Computed values

When a recoiling N atom in Si₃N₄ (trisilicon tetranitride) (single run in a 182-atom β-Si₃N₄ supercell at 0 K, 14.3 eV primary knock-on atom on a threefold axis with 3 Si nearest neighbours, launched roughly 3° off [1̄010], 50° from head-on with one of them, on a line missing the Si atom 1.1 Å ahead by 1.3 Å) is calculated with RPBE on r2SCAN geometries (remark: not checked against measurements), the excess energy of the relaxed damaged cell over the undamaged cell is 5.84 eV.